## Rh₃S₈ (R3̄, #148)
DFT-r2SCAN results
lattice constant a: 8.088 angstrom
c-axis length: 9.737 angstrom

## HfZrCTe (P3̄m1, #164), tantalum-on-hafnium substitution, 1 of 8 replaced
DFT-r2SCAN results
lattice constant a: 3.535 angstrom
c-axis length: 13.15 angstrom
average distance from the dopant site to its 3 nearest neighbors: 2.285 angstrom
relative change in mean atomic volume: -0.560 %

## ZnHgSSe (Cm, #8), -3% biaxial strain in the (101̄0) plane, indexed on the ordered cell
DFT-PBEsol results
lattice constant a: 7.269 angstrom
lattice parameter b: 3.939 angstrom
c-axis length: 6.485 angstrom

## VNi, (110)-oriented film, ~9 Å thick ({100} of the parent cubic lattice)
DFT-PBEsol results
lattice constant a: 3.518 angstrom
lattice parameter b: 3.690 angstrom
mean nearest-neighbour distance: 2.442 angstrom
geometric thickness (center to center of the outermost atoms): 6.962 angstrom

## Ta6Mo5Co (Immm)
DFT-r2SCAN results
lattice constant a: 4.511 angstrom
lattice parameter b: 6.373 angstrom
c-axis length: 13.55 angstrom

## spinel magnesium orthogermanate, copper-on-germanium substitution, 1 of 8 replaced
DFT-r2SCAN results
lattice constant a: 8.259 angstrom
average distance from the dopant site to its 4 nearest neighbors: 1.843 angstrom
relative change in mean atomic volume: 0.386 %

## CsK₂OsO₄ (I4̄m2, #119), iridium-on-osmium substitution, 1 of 4 replaced
DFT-r2SCAN results
lattice constant a: 6.435 angstrom
c-axis length: 7.675 angstrom
average distance from the dopant site to its 4 nearest neighbors: 1.879 angstrom
relative change in mean atomic volume: -0.013 %

## Zr₃TiTe₈ (R3̄m, #166)
r²SCAN+D3(BJ) results
lattice constant a: 7.869 angstrom
c-axis length: 20.81 angstrom
density: 5.992 g cm⁻³
mean nearest-neighbour distance: 2.843 angstrom
mean Zr–neighbor distance (6 nearest neighbors): 2.893 angstrom

## chalcopyrite silver gallium disulfide, boron-on-gallium substitution, 1 of 8 replaced
DFT-r2SCAN results
lattice constant a: 5.722 angstrom
c-axis length: 10.15 angstrom
average distance from the dopant site to its 4 nearest neighbors: 1.958 angstrom
relative change in mean atomic volume: -3.435 %

## Ta₅NbC₃ (P3m1, #156), molybdenum-on-tantalum substitution (site 4 of 5), 1 of 20 replaced
DFT-r2SCAN results
lattice constant a: 3.111 angstrom
c-axis length: 14.81 angstrom
average distance from the dopant site to its 3 nearest neighbors: 2.157 angstrom
relative change in mean atomic volume: -0.424 %

## Ag5In3 (Cmmm), Al substituting for In (next to 8 Ag and 4 In), 1 in 12
DFT-r2SCAN results
lattice constant a: 8.246 angstrom
lattice parameter b: 8.541 angstrom
c-axis length: 4.319 angstrom
average distance from the dopant site to its 12 nearest neighbors: 2.952 angstrom
relative change in mean atomic volume: -1.283 %

## BiAs₃S₆ (P2₁/m, #11), tellurium-on-sulfur substitution (site 1 of 6), 1 of 24 replaced
r²SCAN+D3(BJ) results
lattice constant a: 11.39 angstrom
lattice parameter b: 3.717 angstrom
c-axis length: 11.62 angstrom
average distance from the dopant site to its 3 nearest neighbors: 2.763 angstrom
relative change in mean atomic volume: 2.504 %

## SrIr2Si2 (P4/nmm)
DFT-r2SCAN results
lattice constant a: 4.169 angstrom
c-axis length: 10.14 angstrom
density: 9.960 g cm⁻³
mean nearest-neighbour distance: 2.586 angstrom
minimum distance between any two atoms: 2.426 angstrom

## delafossite LaCuO2 (R-3m), H substituting for O, 1 in 16
DFT-r2SCAN results
lattice constant a: 3.888 angstrom
c-axis length: 16.52 angstrom
mean nearest-neighbor distance dNN of the dopant site: 1.497 angstrom
relative change in mean atomic volume: -0.348 %

## Ti₂Ir₆B (Fm3̄m, #225)
DFT-r2SCAN results
lattice constant a: 7.898 angstrom

## Mn₅NiS₈ (I4̄m2, #119), iron-on-manganese substitution (4-fold site), 1 of 10 replaced
DFT-PBEsol results
lattice constant a: 6.681 angstrom
c-axis length: 9.465 angstrom
average distance from the dopant site to its 4 nearest neighbors: 2.119 angstrom
relative change in mean atomic volume: -0.892 %